Simulation summary

bulk PbF2 (Fm-3m), etch reaction PbF2(s) + HBr(g) → PbFBr(g) + HF(g); HSE06-D3(BJ)//r²SCAN+rVV10 (remark: only r2SCAN+rVV10 has a lab check's verdict); overall reaction energy per atom removed: 1.78 eV